DFT results

Formula & Space group & Theory & Remark & Result \\
\hline
HfTiMoCo & P4mm, no. 99 & r²SCAN & - & unsigned on-site spin magnetic moment (Ti, w/ SOC) 0.24 μB; unsigned on-site spin magnetic moment (Co, w/ SOC) 1.28 μB \\
BaRuIrP$_{2}$ & I$\bar{4}$m2, no. 119 & r²SCAN & - & ε″ (interband, 0.5 eV) 8.4; ε″ (interband, 0.75 eV) 4.8; ε″ (interband, 1 eV) 4.5; ε″ (interband, 1.25 eV) 9.7; ε″ (interband, 1.5 eV) 12; ε″ (interband, 2 eV) 16 \\
Y$_{2}$Pt$_{5}$Ga & I4mm, no. 107 & r²SCAN & - & DOS(E$_{F}$) 0.28 per eV per atom \\
LaPd$_{4}$CuZn$_{2}$ & R$\bar{3}$m, no. 166 & r²SCAN & - & La 5d PDOS at E$_{F}$ (states/eV/La atom) 0.98; La 4f PDOS at E$_{F}$ (states/eV/La atom) 0.097; Pd 4d PDOS at E$_{F}$ (states/eV/Pd atom) 0.16; Cu 3d PDOS at E$_{F}$ (states/eV/Cu atom) 0.13; Zn 3d PDOS at E$_{F}$ (states/eV/Zn atom) 0.009 \\
Ba$_{3}$CaRu$_{2}$O$_{9}$ & P$\bar{3}$m1, no. 164 & r²SCAN & - & G 78.6 GPa; modulus of elasticity 197 GPa; Poisson coefficient 0.25; mass per unit volume 6.32 g/cm^3; bulk modulus B 132 GPa; universal anisotropy index (5G_V/G$_{R}$ + K$_{V}$/K$_{R}$ − 6) 0.07 \\
YPtIn$_{5}$ & P4/mmm, no. 123 & r²SCAN & - & DOS at the Fermi level (SOC included) 0.38 per eV per atom \\
EuMoO4Cl & P-1 & r2SCAN shifted to the HSE06 gap & - & calculated absorption onset energy minus bandgap 0.01 eV; direct absorption onset at α = 10 μm⁻¹ 2.13 eV; optical absorption coefficient for vertical transitions at a wavelength of 589 nm 0.00 per μm; ideal solar cell efficiency for a 0.5 μm thick absorber with direct absorption only 20.3 % \\
ScSe$_{2}$ & C2/m, no. 12 & r²SCAN & - & formation energy -1.54 eV per atom \\
Ti5Zn2 & C2/m & r²SCAN & - & nearest-neighbour Ti–Zn distance 2.68 Å \\
Al$_{2}$Se$_{2}$S & Imm2, no. 44 & r2SCAN+rVV10 & - & C44 28.4 GPa; C55 29.7 GPa; C66 10.8 GPa \\
CaTi$_{2}$IrO$_{8}$ & Cmmm, no. 65 & r²SCAN & - & Ti NQCC (absolute value) 24.3 MHz; max. NQR freq. (Ti) 4.75 MHz \\
quadruple perovskite CaCu$_{3}$Mn$_{4}$O$_{12}$ & - & r2SCAN+U & - & nearest-neighbour Mn–O distance 1.90 Å; nearest-neighbour Cu–O distance 1.93 Å; nearest-neighbour Ca–O distance 2.54 Å \\
Sc$_{2}$MgAu$_{4}$Ga & R$\bar{3}$m, no. 166 & r²SCAN & metallic, and in good metals electrons carry most of the heat & B/G 6.07; P-wave velocity V$_{P}$ 3.49 km s⁻¹; shear-wave speed c$_{s}$ 1.28 km s⁻¹; average elastic wave velocity v$_{m}$ 1.46 km s⁻¹; T$_{D}$ 165 K; amorphous limit of the lattice thermal conductivity 0.49 W/mK \\
YZr2 & Cmcm & r²SCAN & - & reflectance at 450 nm 58 %; reflectance at 550 nm 59 %; reflectance at 633 nm 60 %; reflectance at 650 nm 60 % \\
C$_{3}$H$_{3}$O$_{2}$N$_{4}$I & P$\bar{1}$, no. 2 & r2SCAN+rVV10 & - & number of electrons in occupied 2p states per C atom 2.6; DOS-weighted average of E − E$_{VBM}$ over occupied C 2p states -5.19 eV; number of electrons in occupied 1s states per H atom 0.6; DOS-weighted average of E − E$_{VBM}$ over occupied H 1s states -5.26 eV; number of electrons in occupied 2p states per O atom 4.4; DOS-weighted average of E − E$_{VBM}$ over occupied O 2p states -3.56 eV \\
CuZn(SO$_{4}$)$_{2}$ & P2$_{1}$/c, no. 14 & r²SCAN & - & formation energy relative to the convex hull 0.0 meV atom⁻¹; cohesive energy 4.24 eV per atom; mass per unit volume 3.87 g/cm^3 \\
UBe$_{2}$CsCl$_{8}$ & R$\bar{3}$ & HSE & - & largest magnitude of the magnetisation integrated over one U-centred atomic sphere 2.74 μB \\
Hf$_{2}$Si & I4/mcm, no. 140 & r²SCAN & - & bare Drude plasma energy 3.61 eV; lowest principal unscreened plasma frequency 2.79 eV; lowest plasmon energy ħω_pl 19.05 eV; percentage of solar radiation absorbed by an opaque slab 47 %; VLT (10 nm film) 26 %; energy width ΔE of the hyperbolic window 0.00 eV \\
Cr$_{2}$Rh$_{6}$Ir & C2/m, no. 12 & r²SCAN & - & EFG tensor eigenvalue V$_{zz}$ for Cr -0.75 ×10²¹ V/m²; Cr-site field-gradient asymmetry parameter 0.75; Cr NQCC (absolute value) 2.72 MHz; max. NQR freq. (Cr) 1.48 MHz \\
Mn$_{12}$YC$_{6}$ & R$\bar{3}$m & r²SCAN & - & number of electrons in occupied 4d states per Y atom 2.1; DOS-weighted average of E − E$_{F}$ over occupied Y 4d states -2.78 eV; number of electrons in occupied 3d states per Mn atom 5.7; DOS-weighted average of E − E$_{F}$ over occupied Mn 3d states -2.55 eV; number of electrons in occupied 2p states per C atom 3.5; DOS-weighted average of E − E$_{F}$ over occupied C 2p states -5.06 eV \\
BiNiTe & P2$_{1}$3, no. 198 & r²SCAN & - & formation energy -0.14 eV per atom \\
Ba$_{8}$RhAu$_{4}$ & R$\bar{3}$m, no. 166 & r²SCAN & - & net magnetization 0.017 T; spin polarization at the Fermi level 19 % \\
CsTlCaF6 & Imma & r²SCAN & - & formation energy -2.96 eV per atom \\
Rh13Ir3 & Amm2 & r²SCAN & - & nearest-neighbour Rh–Ir distance 2.66 Å; d$_{NN}$(Rh–Rh) 2.68 Å \\